DFT results

| Formula | Theory | Remark | Minimum energy thermochemically required for the reaction at 0 K [eV] |
|---|---|---|---|
| gas-phase dissociative ionization e⁻ + SeEtCl → SeCl⁺ + C2H5 + 2 e⁻ | PBE0-D3(BJ)//ωB97X-D3(BJ) | not checked against measurements | 11.82 |
| gas-phase DEA reaction ClO2F + e⁻ → ClO2 + F⁻ | PBE0-D3(BJ)//ωB97X-D3(BJ) | not checked against measurements | -1.16 |
| gas-phase ion-pair formation e⁻ + Hf(MeCp)2(OMe) → Hf(MeCp)2⁺ + OCH3⁻ + e⁻ | r2SCAN-D4//ωB97X-D3(BJ) | not checked against measurements | 8.74 |
| polar dissociation of an isolated GeFI molecule to GeI⁺ and F⁻ by electron impact | r2SCAN-D4//ωB97X-D3(BJ) | not checked against measurements | 9.28 |
| gas-phase dissociative electron attachment e⁻ + SiMe(CF3) → Si(CF3)⁻ + CH3 | PBE0-D3(BJ)//ωB97X-D3(BJ) | not checked against measurements | 1.24 |
| gas-phase dissociative ionization e⁻ + ZnCpMe → ZnMe + Cp⁺ + 2 e⁻ | PBE0-D3(BJ)//ωB97X-D3(BJ) | not checked against measurements | 11.22 |
| the gas-phase dissociative electron attachment e⁻ + ZnMe(NMe2) → Zn(NMe2)⁻ + CH3 | CCSD(T)//ωB97X-D3(BJ) | not checked against measurements | 1.91 |
| electron-attachment-induced fragmentation of vapor-phase RhOF into RhF⁻ and neutral O | B2GP-PLYP-D3(BJ)//ωB97X-D3(BJ) | not checked against measurements; a ground state's spin is unsure | 3.07 |
| gas-phase dissociative ionization e⁻ + GeMe(OH)3 → GeMe(OH)2 + OH⁺ + 2 e⁻ | PBE0-D3(BJ)//ωB97X-D3(BJ) | not checked against measurements | 17.35 |
| reaction CHF2Cl(g) + e⁻ → CHF2⁺(g) + Cl(g) + 2e⁻ | B2GP-PLYP-D3(BJ)//ωB97X-D3(BJ) | this method's mean absolute error is over its lab check's limit | 12.24 |
| Ru(CO)3(N2)⁻ + CO⁺ ion-pair channel of gas-phase Ru(CO)4(N2) under electron impact | r2SCAN-D4//ωB97X-D3(BJ) | not checked against measurements | 13.29 |
| gas-phase ion-pair formation e⁻ + Zr(NH2)(NMe2) → Zr(NMe2)⁺ (rearranged) + NH2⁻ + e⁻ | PBE0-D3(BJ)//ωB97X-D3(BJ) | not checked against measurements; a ground state's spin is unsure | 9.29 |
| the gas-phase dissociative ionization e⁻ + InH2(NEtMe) → InH2⁺ + NEtMe + 2 e⁻ | ωB97M-V//ωB97X-D3(BJ) | not checked against measurements | 9.32 |
| gas-phase dissociative ionization e⁻ + TiF3(NMe2) → TiF3 + NMe2⁺ + 2 e⁻ | r2SCAN-D4//ωB97X-D3(BJ) | not checked against measurements; a ground state's spin is unsure; the ion is taken intact, though it has a lower isomer | 11.88 |
| gas-phase dissociative ionization e⁻ + ReO(OMe) → Re(OMe)⁺ + O + 2 e⁻ | r2SCAN-D4//ωB97X-D3(BJ) | not checked against measurements | 14.42 |
| the gas-phase dissociative electron attachment e⁻ + SiHMe2 → SiHMe⁻ + CH3 | CCSD(T)//ωB97X-D3(BJ) | not checked against measurements | 1.99 |